layered hexagonal (held flat) AlN with Mg on 4.17% of the cation sites and Ge on 4.17% of the cation sites, stress-free, one quasi-random Al44Mg2Ge2N48 cell
functional: r2SCAN+rVV10
remark: the same calculation in HSE06 missed its lab check
calculated band gap (counting any defect levels): 3.31 eV